DFT results

Q: What does r²SCAN give for BaPt3Ag2 [P6/mmm]?
A: The mean atomic volume is 20.2 Å3/atom.

Q: What does GGA-PBEsol give for Li3Lu2ScPt3Si3 [No. 44]?
A: The mean atomic volume is 15.2 Å3/atom.